Simulation summary

Q: What does harmonic transition-state theory on rev-vdW-DF2 give for the dissociation of adsorbed Si2H6 into 2 adsorbed SiH3 on Mo(321) with 3.6 preadsorbed N(CH3)2 per nm² (supercell area of 1.11 nm²) (remark: this method missed its lab check on clean surfaces' barriers; the layer rearranges into a higher form than its reference, and a lower one may exist; getting through the layer probably has a higher barrier; only an estimate, as no saddle converged)?
A: The decadic logarithm of the reactive sticking coefficient at 300 °C in the absence of blocking by the layer is -1.3.

Task: estimate the harmonic transition-state theory on optB88-vdW//rev-vdW-DF2 result for the reaction Ru(dmbd)(CO)3* → Ru(dmbd)(CO)2* + CO* on Ru(10-15) precovered with 1.2 dmbd per nm² (1.69 nm² cell, dmbd: 2,3-dimethylbutadiene) (remark: the same calculation in rev-vdW-DF2 missed its lab check on clean surfaces' barriers; only an estimate, as no saddle converged; may be too fast, as any rise to the separated fragments isn't counted).
Answer: decadic logarithm of the reactive sticking coefficient at 300 °C in the absence of blocking by the layer 0.0

Task: estimate the harmonic transition-state theory on r²SCAN+rVV10//rev-vdW-DF2 result for the reaction Ti(CH3)Cl3* → Ti(CH2)Cl3* + H* on Al-terminated γ-TiAl(110) precovered with 8.8 H per nm² (supercell area of 1.37 nm²) (remark: the same calculation in rev-vdW-DF2 missed its lab check on clean surfaces' barriers; the slab's lower magnetic state isn't used; may be too fast, as any rise to the separated fragments isn't counted).
Answer: decadic logarithm of the reactive sticking coefficient at 300 °C in the absence of blocking by the layer 0.0

Q: What does harmonic transition-state theory on rev-vdW-DF2 give for the splitting of surface-bound SiHCl3 into adsorbed SiCl3 and one hydrogen adatom on the silicon-terminated (10-12) face of TaSi2 precovered with 17.7 tantalum atoms per square nanometer (supercell area of 1.53 nm²) (remark: this method missed its lab check on clean surfaces' barriers; the layer has a lower arrangement that the search missed; the surface itself rearranges; the path may rise further; only an estimate, as no saddle converged; may be too fast, as any rise to the separated fragments isn't counted)?
A: The base-10 logarithm of the reactive sticking coefficient at 300 °C is 0.0.